{"compound": "Ag1 F6 Zn1", "space_group": "#163", "method": "r2SCAN", "bulk-to-shear modulus ratio": 1.68, "longitudinal wave speed cL [km/s]": 4.02, "transverse acoustic velocity [km/s]": 2.32, "average acoustic velocity [km/s]": 2.57, "characteristic Debye temperature Θ [K]": 330, "minimum phonon thermal conductivity [W/mK]": 0.90}
{"compound": "Ce1 O1 P1 Ru1", "space_group": "#129", "method": "r2SCAN", "resistivity–mean free path product along the worst axis [×10⁻¹⁶ Ω m²]": 63.6, "spin polarization of the current [%]": -61}
{"compound": "C16H10N4O5", "space_group": "#15", "method": "r2SCAN + spin-orbit coupling", "magnitude of the valence-band spin splitting [meV]": 0.00, "linear spin-splitting coefficient for holes [eV Å]": 0.00, "conduction-band spin splitting [meV]": 0.00, "conduction band spin splitting parameter αc [eV Å]": 0.00}
{"compound": "Ca1 Cu5 Si2", "space_group": "#71", "method": "r2SCAN", "electric field gradient Vzz at Ca [×10²¹ V/m²]": -1.30, "asymmetry parameter of the electric field gradient at Ca": 0.82, "modulus of the calcium nuclear quadrupole coupling e²Qq/h [MHz]": 1.28, "position of the highest-frequency peak in the calcium NQR spectrum [MHz]": 0.255, "electric field gradient Vzz at Si [×10²¹ V/m²]": -1.64, "asymmetry parameter of the electric field gradient at Si": 0.87}
{"compound": "Ti3 Zn7", "space_group": "#12", "method": "r2SCAN", "remark": "metallic, and in good metals electrons carry most of the heat", "bulk-to-shear modulus ratio": 2.12, "longitudinal wave speed cL [km/s]": 5.12, "transverse acoustic velocity [km/s]": 2.76, "average acoustic velocity [km/s]": 3.08, "characteristic Debye temperature Θ [K]": 374, "minimum phonon thermal conductivity [W/mK]": 0.99}
{"compound": "Y2SbTe", "space_group": "R3m", "method": "r2SCAN+rVV10", "electronic DOS at the Fermi energy [per eV per atom]": 0.66}
{"compound": "Nb1 Ta1 Ti1 W1", "space_group": "#216", "method": "r2SCAN", "CIE 1976 lightness": 75, "a* coordinate in CIELAB color space": 1, "color parameter b*": -1, "chroma C*": 1}
{"compound": "In5 Mg8 Rh1", "space_group": "#82", "method": "r2SCAN", "electric field gradient Vzz at Rh [×10²¹ V/m²]": -1.02, "asymmetry parameter of the electric field gradient at Rh": 0.00}
{"compound": "C8H12O4", "space_group": "#2", "method": "HSE06", "theoretical VBM–CBM gap [eV]": 6.16}
{"compound": "Ac1 Br6 Cs1 Mn1", "space_group": "#163", "method": "r2SCAN+U+rVV10", "site-projected magnetic moment of Mn [Bohr magnetons]": 4.58}
{"compound": "Gd1 Ir2 La1 O2 P2", "space_group": "#99", "method": "r2SCAN", "Gd-projected spin moment magnitude from a calculation with spin-orbit coupling [Bohr magnetons]": 6.82}
{"compound": "Cu2 O5 Y2", "space_group": "#62", "method": "r2SCAN", "average electron effective mass [m_0]": 6.20}